DFT results

Calculations on monoclinic RbCuCl₄ in C2/c, No. 15 with r2SCAN+rVV10 yield a decomposition energy per Cl₂ released of 0.35 eV per molecule and a relative mass loss Δm/m0 for the first Cl₂ release step of 12.2 %.
Calculations on tetragonal Pt₅InAs in P4/mmm, No. 123 with PBE yield a mass per unit volume of 16.19 g/cc, a formation energy with respect to competing phases of 113 meV atom⁻¹, a cohesive energy Ec of 4.93 eV atom⁻¹ and a Fermi-level density of states of 0.25 per eV per atom.
Calculations on orthorhombic CsFeO₂ in Pca2₁, No. 29 with HSE06 yield a computed smallest direct band-gap energy Eg,dir of 4.87 eV and a mass per unit volume of 4.91 g/cc.
Calculations on spinel MgCo₂O₄ with r2SCAN+U yield a mass per unit volume of 5.18 g/cc and a formation energy with respect to competing phases of -17 meV atom⁻¹.
With r2SCAN, we obtain for orthorhombic ZnSnN₂ in Pna2₁, No. 33 a cell volume per atom of 13 Å³/atom.
Calculations on BaBe2N2 in I4/mcm with r2SCAN+rVV10 yield a mass per unit volume of 4.57 g/cc, a formation energy with respect to competing phases of -108 meV atom⁻¹ and a cohesive energy Ec of 5.11 eV atom⁻¹.
Calculations on rhombohedral Mn₃Co₇Ni₂Ge₄ in R3̄m, No. 166 with r2SCAN yield a formation enthalpy of -0.2 eV atom⁻¹.
Calculations on rhombohedral CoWCl₅ in R3m, No. 160 with r2SCAN+U yield a maximum on-site magnetic moment of 2.56 Bohr magnetons and a saturation magnetization of 0.00 T.